Simulation summary

| Compound | Symmetry | Case | Functional | Remark | Result |
|---|---|---|---|---|---|
| clean aluminum (111) surface | - | ordered monolayer of the phosphonic acid C12H24F3O3P (R-PO(OH)2 → RPO3H* + ½ H2, R = 12,12,12-trifluorododecyl) | optB88-vdW on rev-vdW-DF2 geometries | this kind of calculation missed its lab check | coverage Γ of lowest E per molecule (tested at 3.63, 4.15 and 4.84) 3.63 molecules/nm² |
| ordered Hf0.5Zr0.5O2 | Pc, monoclinic | vacancy–Sc defect pair (V_{O}–Sc_{Hf}), polar orthorhombic phase, Hf and Zr in alternate (001) planes, charge +2, spin 1/2, on the O site with 2 Hf and 1 Zr at a mean 2.11 Å, about C1 symmetry, nucleus: Zr with 7 O at 2.09 to 2.22 Å, 2.17 Å from the atom with the most spin | DD-PBE0 on HSE06 geometries | the isotropic part is numerically unsure by about 3 MHz; the isotropic part lacks core polarization | isotropic ⁹¹Zr HFCC 11.9 MHz |
| amorphous-phase Ga2O3 | - | reaction Ga-O + NH3 → Ga-NH2 + H-O of one molecule with one Ga-O bond, at one 1.79 Å bond picked for a low transition state and for a low product, with the attacked Ga bonded to 4 O, and the leaving O to 2 Ga at an angle of 103° to the bond, in the product | r2SCAN+rVV10 | a learned potential made the glass; other bonds change too; the attacked bond doesn't fully break | separation between the Ga under attack and the departing O 2.08 angstrom; internuclear distance r between the attacked gallium and the nitrogen of the attacking molecule 1.98 angstrom; separation between the incoming molecule's N and the transferred H 3.72 angstrom; distance d(O–H) between the leaving and transferred atoms 0.98 angstrom |
| low-density a-InGaZnO4 (ρ = 5.24 g/cm³) | - | O atom (of those within 4 Å) whose 1s level changes most at an O vacancy holding one H (charge -1; with two electrons trapped on metals) | HSE06 ΔSCF on r2SCAN geometries | not checked against measurements; a learned potential made the glass; without the cell's charged background, about 0.2 eV higher per unit of positive charge; some sites may ionize in a larger cell; some sites include a lasting rearrangement of the glass; most sites are probably less stable than at charge +1 | ΔEB(O 1s) relative to the O average in the defect-free film (mean of 30 sites) -0.24 eV; lowest O 1s core-level shift among 30 sites, relative to the mean O 1s binding energy of the defect-free film -1.12 eV; highest O 1s core-level shift among 30 sites, relative to the mean O 1s binding energy of the defect-free film 0.82 eV; average O 1s binding energy of the 3 sites bonded to 1 Ga and 2 Zn minus the average for O in the defect-free film 0.13 eV; average O 1s binding energy of the 4 sites bonded to 2 In and 1 Ga minus the average for O in the defect-free film -0.11 eV |